{"compound": "SnTi₂Ba₃O₉", "space_group": "Cmmm", "system": "-0.75% (010) biaxial strain", "method": "GGA-PBEsol", "lattice constant a [Å]": 5.650, "lattice constant b [Å]": 17.16, "lattice constant c [Å]": 4.008, "density [g/cm³]": 6.587, "mean distance to the nearest neighbour [Å]": 2.143, "shortest distance from Ba to its first shell of neighbours [Å]": 2.775}